mBEEF predicts that the (010) surface of YbNiC2 [Amm2] (4.5 Å film) (remark: 4f moments left out) has a net spin moment of 0.00 μB per atom.
DFT (r2SCAN) gives a (100) slab of CoPt [P4/nmm, #129] (10.7 Å film) a net spin moment of 1.20 μB per atom.
HISS gives a (311) slab of L12 CrPt$_3$ [Pm$\bar{3}$m, #221] (4.7 Å film) a net spin moment of 0.92 μB per atom.
rMS-RPBEl predicts that UCuSb2 [P4/nmm] has a net spin moment of 0.60 μB per atom.